Computed values

formula  symmetry  case  functional  remark  result
dangling bond on an N atom bonded to three Ga, near the Al2O3–Al0.25Ga0.75N(0001) interface  -  1.0 Å into the Al0.25Ga0.75N from interface 2, the N face, (000-1), of Al0.25Ga0.75N against Al2O3, total charge 0, reaction: N• + H2 → N-H + H  LC-ωPBE  one path at one site in one model; not checked against measurements  initial-state energy, E_IS, with the lone neutral dangling bond and H2 in the gas phase as the energy zero 0.58 eV; relative energy of the final state (zero: separated neutral dangling bond and H2 gas molecule) -0.07 eV; E(separated products) − E(separated reactants) -0.37 eV
polar orthorhombic HfO2 (space group 29) with cation-site Ba at 3.12% and compensating O vacancies on 1.56% of the O sublattice  -  (111) film, -3% biaxial strain, Hf31BaO63 SQS cell, single domain, axis 1 = long axis, axis 3 ∥ P (fluorite reference)  DFT (r2SCAN)  not checked against measurements  effective thin-film piezoelectric coefficient d33,f (substrate-clamped, along the surface normal) -4.39 pm/V
Ga2O3 (amorphous)  -  O atom (bonded to 3 Ga; 2.70 Å from the defect) at interstitial H (charge -1; as H on metal; nearest metals Ga at 1.6 Å, Ga at 1.9 Å, Ga at 2.8 Å, Ga at 2.9 Å and Ga at 2.9 Å)  DFT (r2SCAN)  not checked against measurements; a learned potential made the glass; usually not the lowest form at this charge; without the cell's charged background, about 0.2 eV higher per unit of positive charge; with the core hole its sign may differ  initial-state O 1s core-level shift (CLS) from the mean O binding energy in the defect-free film 0.03 eV; initial-state chemical shift of the O 1s XPS binding energy from the same atom's defect-free value -0.16 eV
gas-phase dissociation CoMe(CO)2 → CoMe(CO) + CO  -  -  CCSD(T)//ωB97X-D3(BJ)  not checked against measurements  bond dissociation energy at 0 K 0.88 eV
ZnInGaO4  R3m  Re_Ga  hybrid DFT (HSE06)  -  nearest-neighbour Re–O distance, charge state +4 1.77 Å; displacement of Re from the lattice site in charge state +4 0.00 Å; nearest-neighbour Re–O distance, charge state +3 1.75 Å; displacement of Re from the lattice site in charge state +3 0.07 Å; nearest-neighbour Re–O distance, charge state +2 1.84 Å; displacement of Re from the lattice site in charge state +2 0.00 Å
cassiterite (SnO2)  -  Al_Sn–V_O, charge +2, spin 1/2, about Cs symmetry, nucleus: O with 1 Al at 2.03 Å and 2 Sn at 2.24 to 2.26 Å, with the most spin  hybrid DFT (HSE06)  -  ¹⁷O isotropic hyperfine coupling constant -54.2 MHz; ¹⁷O anisotropic HFCC A_aniso (A∥ = A_iso + 2A_aniso) -129 MHz; ¹⁷O quadrupole coupling constant -12.7 MHz; η 0.13; spin density integrated over the atom's Voronoi cell 0.871 electrons; local s-channel spin population (PAW-sphere projection) 0.013 electrons
a 4-atom Rh cluster on bare MgO(100)  -  lowest form found, unreacted with the surface  DFT (PBEsol)  the same calculation in r2SCAN+rVV10 missed its lab check  cluster binding energy per atom vs. separated adatoms on the surface (positive = bound) 1.88 eV; energy to remove one atom from the cluster as an isolated adatom 2.84 eV; ΔE per atom relative to bulk metal 2.83 eV; E_bind per atom, free-atom reference (positive = stable) 3.85 eV; dissociation energy into adsorbed 2-atom and 2-atom clusters 3.44 eV
the reaction Ni(CO)2* → Ni(CO)* + CO* on Ni/Si-terminated NiSi(010) (axes b < a < c)  -  -  optB88-vdW//rev-vdW-DF2  this method puts whole depositions too far uphill  reaction energy relative to isolated adsorbed species, without coadsorbate interactions -0.27 eV
gaseous GaH2(SMe)  -  name: dihydrido(methanethiolato)gallium  binary-encounter-Bethe (BEB) theory on Hartree-Fock orbitals with an ωB97M-V threshold  not checked against measurements  k_ion (Maxwellian electrons, k_BT = 2 eV) 3.9e-16 m³/s; k_ion (Maxwellian electrons, k_BT = 3 eV) 2.9e-15 m³/s; k_ion (Maxwellian electrons, k_BT = 5 eV) 1.7e-14 m³/s; k_ion (Maxwellian electrons, k_BT = 10 eV) 8e-14 m³/s
wurtzite AlN  -  O_N–H_i, charge +1, spin 1/2, about Cs symmetry, nucleus: Al with 4 N at 1.88 to 1.90 Å, 4.01 Å from the atom with the most spin  PBEsol on HSE06 geometries  this charge is never the stable one  ²⁷Al quadrupolar coupling constant 1.90 MHz; spin density integrated over the atom's Voronoi cell 0.010 electrons
C  Fd-3m  Cu_C  hybrid DFT (HSE06)  -  nearest-neighbour Cu–C distance, charge state -2 1.77 Å; displacement of Cu from the lattice site in charge state -2 0.04 Å
bulk ZnO (P63mc) in which beryllium occupies 6.25% of the zinc positions (impurity density 2.6×10²¹ cm⁻³)  -  non-SOC calculation, ordered array of neutral impurities, host at its undoped r2SCAN lattice constants  DFT (r2SCAN)  not checked against measurements  theoretical E_g (undoped host) 1.232 eV; theoretical HOMO–LUMO gap of the doped supercell over the sampled k-points 1.349 eV
bare TiN(100) slab  -  reaction Hf(OiPr)4 → C12H27HfO4* + H* (by C-H scission, on the surface's metal atoms; Hf(OiPr)4 = tetraisopropoxohafnium), surface cell area 1.78 nm²  rev-vdW-DF2//r2SCAN+rVV10  not checked against measurements  reaction energy from the separated reactants to the adsorbed products -2.43 eV
a-InGaO (In:Ga = 3:1)  -  O atom (neighbours Ga at 1.81 Å (which has 4 O), In at 2.04 Å (5 O), In at 2.22 Å (6 O); 2.91 Å from the defect) at an O vacancy holding one H (charge -1; as H on metal; the missing O was bonded to 1 In and 2 Ga; nearest metals Ga at 1.8 Å, In at 2.0 Å, Ga at 2.7 Å, Ga at 3.0 Å and Ga at 3.5 Å)  HSE06 ΔSCF on r2SCAN geometries  not checked against measurements; a learned potential made the glass; it may ionize in a larger cell; metals trap two of the electrons, and in HSE06 such forms are almost never as stable as charge +1; without the cell's charged background, about 0.2 eV higher per unit of positive charge  E_B(O 1s) − ⟨E_B(O 1s, defect-free film)⟩ -0.32 eV
a shorted capacitor of wurtzite Al0.67Sc0.33N (0001) between Al(111) electrodes  -  8 cation planes thick, ordered alloy with zigzag chains of the rarer cation, fcc Al strained to fit the film, abrupt single-domain model, with 1/3 F added for each outermost cation at its top interface, polarized toward the top interface  TASK on r2SCAN+rVV10 geometries  the same calculation in HSE06 missed its lab check; an electrode reconstructed  Schottky barrier for electrons Φ_Bn (P away from the contact) 1.07 eV; conduction-band offset from the electrode Fermi level (P toward the interface) 1.02 eV; p-type Schottky barrier with polarisation pointing away from the interface 2.78 eV; E_F − E_V at the interface that the polarisation points towards 2.82 eV
alpha-quartz SiO2  P3221  C_Si–H_i, charge +1, C1 symmetry, local vibrational mode: the 3rd highest of 6  PBEsol at r2SCAN's lattice  its lab check passed, but had no case like this  harmonic vibrational wavenumber 1489 cm⁻¹
AuAl2  Fm-3m  fluorite, sheared on the (001) plane in the [100] direction, all other stresses relaxed to zero  DFT (r2SCAN)  the structure may change to another form before the highest stress  stored elastic energy under 26.2% shear deformation 122.9 meV atom⁻¹; stored elastic energy under 28% shear deformation 133.2 meV atom⁻¹
amorphous In-Ga-Zn-O (In:Ga:Zn = 5:1:6)  -  O atom (bonded to 2 In and 1 Ga; 2.94 Å from the defect) at an O vacancy (charge +2; the missing O was bonded to 3 In; nearest metals In at 2.3 Å, In at 2.5 Å, In at 3.0 Å, In at 3.2 Å and In at 3.3 Å)  DFT (r2SCAN)  not checked against measurements; a learned potential made the glass; includes a lasting rearrangement of the glass; without the cell's charged background, about 0.2 eV higher per unit of positive charge; with the core hole its sign may differ  initial-state O 1s core-level shift (CLS) from the mean O binding energy in the defect-free film 0.38 eV; initial-state chemical shift of the O 1s XPS binding energy from the same atom's defect-free value 0.64 eV
a-HfO2 slab with 6.7 surface OH per nm²  -  reaction GaMe3 → GaMe2* + Me* (GaMe3 = trimethylgallium), surface cell area 1.19 nm²  optB88-vdW//r2SCAN+rVV10  r2SCAN+rVV10 missed its lab check on barriers; one patch of a glass that a learned potential made  activation energy from the adsorbed state 0.72 eV; apparent barrier (transition state vs. separated reactants) -0.32 eV
AlF adsorbed on Ir(211)  -  supercell area of 1.09 nm²  RPBE//rev-vdW-DF2  not checked against measurements  adsorption energy per adsorbate averaged over the adlayer, 16.4 per square nanometre, negative if bound -2.75 eV
ionization of [Ru(NH2OH)(H2O)5]²⁺ in water to H⁺ and the conjugate base [Ru(NH2OH)(OH)(H2O)4]⁺  -  ligand, in any protonation state: hydroxylamine  PBE0-D3(BJ)/SMD//B3LYP-D4 with 12 explicit outer waters  the same calculation in ωB97M-V/SMD missed its lab check; the method's mean absolute error on like measurements is 2.2 log units  pKa value at 25 °C 5.3
amorphous In-Ga-Zn-O (In:Ga:Zn = 10:1:1)  -  In atom (bonded to 6 O; 3.24 Å from the defect) at interstitial H (charge -1; as a hydroxyl; nearest metals In at 2.6 Å, Ga at 2.7 Å, In at 2.7 Å, In at 2.7 Å and In at 2.8 Å)  HSE06 on r2SCAN geometries  such values missed their lab check, which had only other elements; a learned potential made the glass; it may ionize in a larger cell; metals trap two of the electrons, and in HSE06 such forms are almost never as stable as charge +1  ¹¹⁵In nuclear quadrupole coupling constant (C_Q) 244 MHz
bond scission of adsorbed CH3C(C)C that gives CH2C(C)C* and H* on ruthenium (10-15)  -  -  rev-vdW-DF2  this method missed its lab check  barrier height from the adsorbed reactant to the transition state 0.53 eV
cleavage of the Ge–O bond by aqueous HF2⁻ in the GeF3-OGe(OH)3 cluster model of GeO2  -  extra explicit waters: 3, etchant: 1 M, mechanism: associative  PBE0-D3(BJ)/SMD//B3LYP-D4  this method missed its lab check; the change with temperature is unreliable  log10 of the pseudo-first-order Eyring rate constant per bond in s⁻¹ at 80 °C and 1 mol/L etchant 6.5
H + C system (two neutral atoms in free space)  -  b = 0 trajectory on the lowest electronic state found, as a function of relative translational energy  scalar-relativistic PBE0  not checked against measurements  apsis of the collision at 1000 eV 0.0628 Å
bond scission of adsorbed MoOBr that gives MoBr* and O* on molybdenum (110)  -  -  harmonic transition-state theory on optB88-vdW//rev-vdW-DF2  the same calculation in rev-vdW-DF2 missed its lab check on barriers; further bonds break past the saddle  log₁₀ of the forward rate constant k_f (s⁻¹) at 200 °C 8.6; log₁₀ of the forward rate constant k_f (s⁻¹) at 300 °C 9.3; log₁₀ of the forward rate constant k_f (s⁻¹) at 400 °C 9.8; log10 of the reverse reaction rate per site in s⁻¹ at unit coverages and 300 °C 8.5
scission of surface-bound CH3C(O)2CHC(CH3)O into surface-bound CH3C(CH)O and CH3C(O)O on Cu(111)  -  -  harmonic transition-state theory on rev-vdW-DF2  this method missed its lab check on barriers  log₁₀ of the forward rate constant k_f (s⁻¹) at 200 °C 9.5; log₁₀ of the forward rate constant k_f (s⁻¹) at 300 °C 10.2; log₁₀ of the forward rate constant k_f (s⁻¹) at 400 °C 10.8; log10 of the reverse reaction rate per site in s⁻¹ at unit coverages and 300 °C 0.4
Sn + Re system (two neutral atoms in free space)  -  zero of energy at infinitely separated atoms, lowest electronic state obtained  scalar-relativistic ωB97M-V  not checked against measurements  V(r = 0.9 Å) 455.8 eV; V(r = 1 Å) 288.1 eV
ordered Ga0.125Al0.875N  Cm  Ti_i, ordered alloy, elemental reference states for all atomic chemical potentials  hybrid DFT (HSE06)  a lower state may be missing; a hybrid suits this metal reservoir poorly; not checked against measurements  formation energy with the Fermi level at midgap 4.96 eV; equilibrium charge state for a mid-gap Fermi level 2 e; energy of formation for net charge +4 with the electron chemical potential at the VBM -3.19 eV; energy of formation for net charge +3 with the electron chemical potential at the VBM -2.32 eV; energy of formation for net charge +2 with the electron chemical potential at the VBM -0.27 eV; energy of formation for net charge +1 with the electron chemical potential at the VBM 3.49 eV
TaN  Fm-3m  stretched along [111], otherwise unconstrained  DFT (r2SCAN)  in r2SCAN the structure is unstable, or nearly so, even before it's strained  ε_trans along [1-10] at ε_axial = +1% -0.4 %; ε_trans along [1-10] at ε_axial = +2.5% -1.1 %; ε_trans along [1-10] at ε_axial = +5% -2.1 %; ε_trans along [1-10] at ε_axial = +7.5% -3.0 %; ε_trans along [1-10] at ε_axial = +10% -3.9 %; ε_trans along [1-10] at ε_axial = +12.5% -4.8 %
(Sc, Ta):Hf0.5Zr0.5O2, antipolar orthorhombic Pbca, Sc/(all cations) = 12.5%, Ta/(all cations) = 12.5%  -  no applied stress, one SQS realization with cell contents Hf12Zr12Sc4Ta4O64  DFT (PBEsol)  not checked against measurements  minimum pseudocubic lattice parameter 4.978 Å; intermediate edge length of the pseudocubic cell 5.038 Å; largest of the three pseudocubic cell lengths 5.206 Å
Ge(100)-(2×1) with one OH and one H on each dimer (OH all on the same side of the row) and adsorbed CF2  -  adsorbed without dissociation, 0.78/nm²  r2SCAN+rVV10  at best metastable, as a reacted form is lower in r2SCAN+rVV10  net atoms-in-molecules (Bader) charge on the adsorbate -0.01 e; shift in the local vacuum level above the surface upon adsorption 0.01 eV